{"compound": "TiZrCN", "space_group": "#160", "system": "V_{Ti}× center, supercell size: 28 atoms, reference: pure elements", "method": "MS2", "remark": "doubtful: it includes the strain energy of another functional's geometry", "defect formation enthalpy ΔH_f [eV]": 5.9}
{"compound": "Ta3WS6Te2", "space_group": "#1", "system": "V_{S}× center (site 5 of 6), cell size N_atoms = 24", "method": "rVV10", "avg. 1NN radial relaxation around the defect (+ outward, − inward) [angstrom]": 0.088, "greatest distance moved by any host atom [angstrom]": 0.329}
{"compound": "Pt2Si", "space_group": "I4/mmm", "system": "Ga substituting for Pt, 12.5% Ga", "method": "hybrid DFT (HSE06)", "electronic density of states near the Fermi level (within about 0.4 eV) [states/eV per atom]": 0.281}
{"compound": "CoRuPt2Ni3", "space_group": "Imm2", "method": "PET-OMat-S (machine-learned potential)", "formation energy per atom [eV/atom]": 0.0}
{"compound": "TaWMo2Se8", "space_group": "Cm", "system": "neutral Se vacancy (site 8 of 8), 24-atom cell, from the pure elements", "method": "optB88-vdW", "remark": "doubtful: it includes the strain energy of another functional's geometry", "defect formation enthalpy ΔH_f [eV]": 2.5}
{"compound": "InGa4BP6", "space_group": "#156", "system": "Sn_{P} center (site 5 of 6), substitution level 1/24", "method": "PET-OMat-S (machine-learned potential)", "energy of substitution [eV]": 2.3}
{"compound": "SnPb3GeSi", "space_group": "#8", "method": "DFT (r2SCAN)", "atomic volume [Å^3/atom]": 33}
{"compound": "Ba2RuSnO6", "space_group": "#225", "method": "DFT (r2SCAN)", "electronic density of states near the Fermi level (within about 0.4 eV) [states/eV per atom]": 0.349, "spin polarisation in the vicinity of the Fermi level [%]": -91.23, "highest spin magnetic moment among all atomic sites [Bohr magnetons]": 1.415}
{"compound": "SrMoO4 (strontium molybdate(VI))", "space_group": "#15", "method": "LAK", "calculated widest DOS gap near the Fermi level E_F [eV]": 4.363, "calculated energy gap between occupied and unoccupied states [eV]": 4.363}
{"compound": "Sr2ZnAl3", "space_group": "Cm", "system": "(010) surface, 4.7 Å film", "method": "hybrid DFT (HSE06)", "remark": "doubtful: it includes the strain energy of another functional's geometry", "surface energy [J/m^2]": 0.9}
{"compound": "InGaAs2", "space_group": "Cmmm", "method": "BEEF-vdW", "atomic volume [Å^3/atom]": 28}
{"compound": "Hf5ZrC3N3", "space_group": "#156", "system": "V_{Hf}× center (site 5 of 5), supercell size: 36 atoms, reference: pure elements", "method": "DFT (PBEsol)", "defect formation enthalpy ΔH_f [eV]": 3.6}
{"compound": "LiLa2CuO2S2", "space_group": "P-4m2", "system": "Cd substituting for Cu, 1 in 4", "method": "DFT (r2SCAN)", "lattice constant a [angstrom]": 4.029, "c-axis lattice parameter [angstrom]": 8.710, "mean dopant-site bond length (CN = 4) [angstrom]": 2.664, "change in average atomic volume [%]": 3.499}
{"compound": "SrYCuSe3", "space_group": "Cmcm", "system": "Zn substituting for Cu, 1 in 6", "method": "hybrid DFT (HSE06)", "remark": "doubtful: it includes the strain energy of another functional's geometry", "energy of substitution [eV]": 1.0}
{"compound": "In6N2P3Sb", "space_group": "#6", "system": "V_{N}× center (site 1 of 2), cell size N_atoms = 24", "method": "DFT (PBEsol)", "electronic density of states near the Fermi level (within about 0.4 eV) [states/eV per atom]": 0.174}
{"compound": "YCo2Si2", "space_group": "I4/mmm", "system": "Ge substituting for Si, 10% Ge", "method": "DFT (PBEsol)", "electronic density of states near the Fermi level (within about 0.4 eV) [states/eV per atom]": 0.605}
{"compound": "NaCl-type indium monophosphide", "system": "Y_{In} center, substitution level 1/16", "method": "GAM", "electronic density of states near the Fermi level (within about 0.4 eV) [states/eV per atom]": 0.499}
{"compound": "Pb5Se3Te2", "space_group": "Immm", "system": "(010) surface, 12.5 Å film", "method": "DFT (PBEsol)", "ionization potential (IP) [eV]": 4.4}
{"compound": "VCrPd14", "space_group": "#123", "system": "Vac_{Pd}× center (site 1 of 5), cell size N_atoms = 32", "method": "DFT (PBEsol)", "electronic density of states near the Fermi level (within about 0.4 eV) [states/eV per atom]": 1.264, "spin polarisation in the vicinity of the Fermi level [%]": 8.97, "total magnetic moment per cell [Bohr magnetons]": 4.879, "highest spin magnetic moment among all atomic sites [Bohr magnetons]": 2.734}
{"compound": "LaTiO3", "space_group": "R-3c", "system": "Cl substituting for O, 1 in 18", "method": "r²SCAN+D3(BJ)", "energy of substitution [eV]": 4.6}
{"compound": "SrH2PbO2Br2", "space_group": "#8", "system": "N_{O} center (2-fold site), substitution level 1/16", "method": "DFT (r2SCAN)", "remark": "doubtful: the result may have an error that comes from the set-up or the analysis", "highest spin magnetic moment among all atomic sites [Bohr magnetons]": 0.268}
{"compound": "Mg4Au3As", "space_group": "R-3m", "system": "(10-10) surface, 5.3 Å film", "method": "hybrid DFT (HSE06)", "electron work function [eV]": 4.2}
{"compound": "Pt5Ni3Si8", "space_group": "#6", "system": "V_{Si}× center (site 6 of 8), cell size N_atoms = 32", "method": "hybrid DFT (HSE06)", "electronic density of states near the Fermi level (within about 0.4 eV) [states/eV per atom]": 0.201}
{"compound": "Rh2Pt5(001) surface", "space_group": "#12", "system": "slab thickness = 12.2 Å", "method": "OFR2", "remark": "doubtful: it includes the strain energy of another functional's geometry", "surface energy [J/m^2]": 2.3}